DFT results

With DFT (r2SCAN), we obtain for ZrPd5 (space group C2/m) a nearest neighbours (Pd–Pd) of 2.79 Å and a nearest neighbours (Zr–Pd) of 2.80 Å.